Computed values

At the r²SCAN level, CaPt10Cu18Zn3 in P4/mmm shows a formation energy per atom of -0.22 eV per atom.